Computed values

β-Si3N4(0001) (6.0 NH2/nm², 6.0 NH/nm²), Ru atom (in C5H5Ru; bonded to 5 C, and to 2 N of the surface) of the adsorbed product of the step N-H* + RuCp2 → N-Ru(C5H5)* + CpH, θ = 0.67 nm⁻² by r2SCAN on r2SCAN+rVV10 geometries (remark: the product may have lower forms) → Bader charge of Ru (ground state) 0.67 e, Bader charge of Ru (with the core hole, counting its charge) 0.49 e, adsorbate's gain of Bader electrons with the core hole (which overstates the charge transfer) 0.51
bare Ru(0001), surface Ru atom (bonded to 9 Ru, and to Ta of the adsorbate; 0.1 Å below the adsorbate-free surface's top heavy atom) beside intact adsorbed TaCl5, coverage 0.99 per nm² by r2SCAN on r2SCAN+rVV10 geometries → Bader charge of Ru (ground state) -0.16 e, Bader charge of Ru (with the core hole, counting its charge) -0.43 e